DFT results

According to rev-vdW-DF2, the reaction Zr(CH3CH(CH2)CH3)CpCl2* + H* → ZrCpCl2* + CH3CH(CH3)CH3* on Al-terminated D023-ZrAl3(110) has a d(Zr–C) at the transition state for the bond being cleaved of 2.51 Å, a TS C···H distance (bond formation) of 1.57 Å, a modulus of the imaginary harmonic frequency of the transition structure on a rigid slab of 947 cm-1, a net QTAIM charge on the adsorbate in the transition state of -1.09 e and an E<sub>ZPE</sub>(TS) − E<sub>ZPE</sub>(IS) of 0.00 eV.